Calculated properties

With DFT (r2SCAN), we obtain for Cu2BSe3 in Cmc21 an absorption of a small sphere in water (400 to 700 nm) of 3.6 μm²/μm³ and an absorption of a small sphere in water (700 to 1350 nm) of 22 μm²/μm³.